First-principles data

We ran HISS on O vacancy with added N near the amorphous SiO2/amorphous InGaZnO4 interface (at a depth of 0.3 Å in amorphous SiO2 from interface 1) (remark: one site in one model; shallow levels aren't counted; the passivant doesn't stay bonded at the defect; a nearby site is lower; a lower state of another sort isn't counted; includes a wider rearrangement of the stack; its depth differs with its charge) and found that its stable charge with the Fermi level at the VBM of amorphous InGaZnO4 is 4 e and its stable charge with the Fermi level at the CBM of amorphous InGaZnO4 is -1 e.